r2SCAN+rVV10//rev-vdW-DF2 run on CH3OH adsorbed on Si-terminated MnP-type RhSi(011) (axes b < a < c) (remark: the same calculation in rev-vdW-DF2 missed its lab check) finished: adsorption energy (negative if bound) = -1.04 eV, formation energy (against CH4(g), H2O(g) and H2(g)) = 0.24 eV
r2SCAN+rVV10 run on atomic S adsorbed on α-quartz SiO2(0001) with 9.7 geminal silanols per nm², areal density of adsorbates: 0.70 nm⁻² (remark: this method missed its lab check; at best metastable, as a reacted form is lower in r2SCAN+rVV10) finished: adsorption energy (negative if bound) = -0.51 eV
r2SCAN+rVV10 run on benzotriazole adsorbed on fluorinated monoclinic HfO2(-111), with 18.3 F per nm², coverage 0.76 per nm², intact (remark: not checked against measurements; the surface is metastable, as it has a lower form; a bond of the surface opens) finished: adsorption energy (negative if bound) = -1.72 eV
RPBE//rev-vdW-DF2 run on Ru(dmbd)(CO)3 adsorbed on Ru(0001) precovered with 5.0 O per nm², 1.59 nm² cell, dmbd: 2,3-dimethylbutadiene (remark: the same calculation in rev-vdW-DF2 missed its lab check on clean surfaces) finished: adsorption energy (negative if bound) = -0.23 eV